First-principles data

LiGa (Fd-3m), on the lattice of LiAl | PBEsol | average nearest-neighbor distance: 2.733 Å | mean bond length between the Ga site and its 8 nearest neighbours: 2.733 Å
CoFe2Mn (R3m) | PBE (remark: doubtful) | N(E) within ~0.2 eV of EF: 1.407 states/eV per atom | average electron speed at the Fermi level: 2.466 10⁵ m/s | spin polarization near the Fermi level: -6.34 % | max. atomic spin moment ms: 2.214 Bohr magnetons